Calculated properties

| Compound | Case | Theory | Remark | avg. energy of the Sc d level in the CB (vs. VBM) [eV] | Minimum energy E_min of the Sc d-derived band in the CB (vs. VBM) [eV] | Maximum energy of the Sc d band within the conduction band (VBM = 0) [eV] | Electron occupancy of the resonant Sc d level in the CB [%] | Fraction of the conduction-band Sc d level localized on Sc [%] |
|---|---|---|---|---|---|---|---|---|
| InGaZnO4 (R3m) with Sc on 11.1% of the In sites (1.4×10²¹ cm⁻³) | crystal with Ga and Zn in separate layers, periodic array of neutral dopants, at the undoped r2SCAN lattice, no spin-orbit coupling | LAK on r2SCAN geometries | not checked against measurements | 5.16 | 4.85 | 5.62 | 0.0 | 65 |